1. LaNO2Zr [Pnma, #62]: r2SCAN (remark: without LO-TO splitting) top optical phonon 765 cm-1
2. MgFeCr4O8 [Cm]: r²SCAN+U (remark: without LO-TO splitting) top optical phonon 683 cm-1
3. Ba2ZnRhO6 (barium zinc rhodium oxide) [Fm-3m, #225]: r2SCAN (remark: without LO-TO splitting) top optical phonon 674 cm-1
4. Sc3TiO6 (scandium titanium oxide) [P-1, #2]: PBEsol+U (remark: without LO-TO splitting) top optical phonon 683 cm-1